DFT results

Within r2SCAN+U ΔSCF, scaled to measurement, Ba3Sc4O9 [R-3m] is found to have an estimated lowest 4f→5d absorption energy of Ce³⁺ of 2.80 eV.

orthorhombic perovskite barium zirconium sulfide was studied in hybrid DFT (HSE06), where its calculated band gap equals 1.82 eV. When it is measured, the band gap is 1.73 eV (perovskite, direct, UV-Vis and photoluminescence).

The (2-15) facet of MgCd7Al8Sb8Te8 [P1] was studied in DFT (r2SCAN), where its E_surf equals 0.43 J/m2.

CsGaSe2-mC16 was studied in r2SCAN+rVV10, where its calculated density equals 4.50 g/cm3, its signed distance to the hull of all other phases (positive above) equals 24 meV per atom and its cohesive energy equals 3.46 eV atom⁻¹.

Within DFT (r2SCAN), Sc2W3Ge4 [Pnma] is found to have a bulk modulus B of 171 GPa.

The (211) facet of TaNb6In [Pm-3] was studied in DFT (r2SCAN), where its workfunction equals 3.91 eV.

Within the study of doping limits (r2SCAN+rVV10, against HSE06's band edges), wurtzite cadmium telluride [P63mc] is found to have an E_CBM − E_pin for n-type doping of -0.24 eV and a Fermi-level limit for hole doping, measured upward from the top of the valence band of -0.37 eV.

Within G₀W₀@r2SCAN (with r2SCAN's spin-orbit coupling added), wurtzite magnesium telluride is found to have a smallest direct bandgap in single-shot GW (G₀W₀) with spin–orbit effects of 3.88 eV and a calculated offset of the smallest direct gap above the band gap in G0W0 with SOC of 0.00 eV.

Within DFT (r2SCAN), the (100) facet of YPd4Si2 [P42/mnm] is found to have an E_surf of 1.66 J/m2.

Within DFT (r2SCAN), Li14ZnNb14O42 [R3] (spin-unpolarized) is found to have a cell volume per atom of 11.0 Å³ per atom.

In5As3Se3 [Cm] was studied in a search for surface states (r2SCAN) (remark: may differ on a face or cut of like energy), where its calculated energy range of the band gap covered by surface states equals 0.00 eV, its calculated in-gap extent of occupied surface states above the bulk VBM equals 0.00 eV and its calculated band gap narrowing due to unoccupied surface states equals 0.00 eV.

An interstitial oxygen atom (O_i) in Ca2Pt6Ge [C2/m] was studied in DFT (r2SCAN), where its interstitial oxygen binding energy equals 0.81 eV, its lattice volume expansion due to a single oxygen interstitial equals 9.4 Å3 and its total magnetic moment of the cell with one extra O atom relative to the pristine cell equals 0.00 μB.

Zr4C3 [C2/m] was studied in DFT (r2SCAN), where its ΔHf equals -0.82 eV atom⁻¹.

Within r2SCAN+U ΔSCF, scaled to measurement, BaLaAlO4 [P212121] is found to have an estimated lowest 4f→5d absorption energy of Ce³⁺ of 3.25 eV.

Within r2SCAN+rVV10, Ba2Si5N8 [Pmn21] is found to have a calculated density of 4.66 g/cm3, a signed distance to the hull of all other phases (positive above) of -24 meV per atom and a cohesive energy of 5.89 eV atom⁻¹.

Within DFT (r2SCAN), the (10-12) facet of LaScPd2Ge2 [P-3m1] is found to have an E_surf of 1.19 J/m2.

The (110) surface of RbLaW2O8 [C2/m] was studied in HSE06, with the vacuum from r2SCAN+rVV10, where its HSE06 ionization potential equals 7.01 eV and its HSE06 electron affinity of the most stable surface equals 1.78 eV.

Within DFT (r2SCAN), Ag2Ga [P-62m] is found to have a total magnetic moment per atom of 0.00 Bohr magnetons per atom.

Within DFT (r2SCAN), an interstitial hydrogen atom (H_i) in LiMg5In4 [P-1] is found to have an interstitial hydrogen binding energy of -0.21 eV, a lattice volume expansion due to a single hydrogen interstitial of 4.0 Å3 and a total magnetic moment of the cell with one extra H atom relative to the pristine cell of 0.00 μB.

Within BEEF-vdW, on RPBE's structures, the (0001) facet of RuIr2 [P-3m1] is found to have a H adsorption energy (BEEF-vdW) of -0.17 eV, a S adsorption energy (BEEF-vdW) of -1.85 eV and a BEEF-vdW adsorption energy of H relative to that of S of 1.69 eV.

Within hybrid DFT (HSE06), CaCu3Ni4V16O48 [C2] is found to have a cell volume per atom of 13.5 Å³ per atom.

Within r2SCAN+rVV10, BiOS [I4/mmm] is found to have a calculated smallest valence-to-conduction band separation at the same k-point of 1.18 eV.

Within DFT (r2SCAN), CaMg2F6 [P42/mnm] is found to have a calculated density of 3.02 g/cm3 and a cohesive energy of 5.12 eV atom⁻¹.

The (21-37) facet of PtCu6 [R-3m] was studied in DFT (r2SCAN), where its workfunction equals 4.80 eV.

Within r2SCANh, InSbTe3 [P21/m] is found to have a cell volume per atom of 33.5 Å³ per atom.

Within the study of a defect (r2SCAN, against HSE06's band edges), Fe on B's site in MgB7 [Imma] is found to have an E_f(defect) at EF = (EV + EC)/2 for the most favorable chemical potentials of 3.51 eV.

Within DFT (r2SCAN), ErMo2Al4 [I4/mmm] is found to have a modulus of elasticity in shear of 94 GPa and an elastic modulus of 231 GPa.

The (301) facet of Pd8Bi [I4/mmm] was studied in DFT (r2SCAN), where its non-dissociative H2S adsorption energy with the r2SCAN functional equals -0.82 eV.

Within DFT (r2SCAN), an interstitial boron atom (B_i) in Zr3Cu3O [Fd-3m] (remark: with a doubt in its output) is found to have an interstitial boron binding energy of 0.21 eV.

Within hybrid DFT (HSE06), trirutile Cr2TeO6 is found to have a calculated smallest valence-to-conduction band separation at the same k-point of 3.46 eV.

CdBe4Te5 [I-4] was studied in DFT (r2SCAN), where its ε_elec from r2SCAN equals 7.13.

Within r2SCAN+rVV10, Ge2Sb2Se5 [P21/m] is found to have a cell volume per atom of 25.3 Å³ per atom.